Simulation summary

- ordered ZnSe₀.₅S₀.₅ [No. 160], zinc vacancy, 3a position (0, 0, 0.49), optimal growth conditions for forming this defect: r2SCAN with HSE06 band edges formation energy for E_F in the middle of the band gap 1.01 eV
- LiNbO3-type TiMgO₃, hydrogen interstitial defect, in the growth environment that most promotes this defect: r2SCAN with HSE06 band edges formation energy for E_F in the middle of the band gap 0.39 eV